Compound & Symmetry & Case & Functional & N(E) within ~0.2 eV of EF [states/eV per atom] \\
\hline
CaIr2SiGe & I4mm & - & WC & 0.281 \\
Ti3S3Se2Te & R3 & under an applied pressure of 2 GPa & DFT (r2SCAN) & 0.260 \\